Simulation summary

## MnTiF6 (space group R-3)
SCAN results
remark: doubtful
CBM effective mass: 4.66 m0

## CaK2Se2 (space group P-3m1), +1.6% biaxial strain in the (10-10) plane, other dimensions held
DFT-LDA results
CBM effective mass: 0.24 m0

## Sr₂BiSbO₆ (space group R-3, rhombohedral), pressurized to 8 GPa
rSCAN results
CBM effective mass: 0.49 m0

## C₆H₆N₄O₂ (space group P-1, triclinic), biaxial ε∥ = +3%, (001) plane
HISS results
remark: doubtful
CBM effective mass: 3.86 m0

## SnGeSi₂O₈ (space group Pm, monoclinic)
hybrid DFT (HSE06) results
CBM effective mass: 0.36 m0

## C6H8N8O8 (space group C2/m), at 1.5 GPa
DFT-LDA results
CBM effective mass: 1.47 m0

## ZrTeS₄ (space group P2/m, monoclinic)
r2SCAN+D3(BJ) results
remark: doubtful
CBM effective mass: 0.51 m0

## Ga₂TeS (space group R3m, rhombohedral), ε_[1-100] = -3%, uniaxial
rev-vdW-DF2 results
CBM effective mass: 0.15 m0

## KHCl₂ (space group R-3m, rhombohedral)
TM results
CBM effective mass: 0.52 m0

## Bi₂WO₆ (space group C2/m, monoclinic)
DFT (PBEsol) results
remark: doubtful
CBM effective mass: 2.22 m0

## RbKPb₂P₂ (space group P3m1, trigonal)
DFT (r2SCAN) results
CBM effective mass: 0.19 m0

## CS2 (space group P42/mnm)
DFT-LDA results
CBM effective mass: 0.82 m0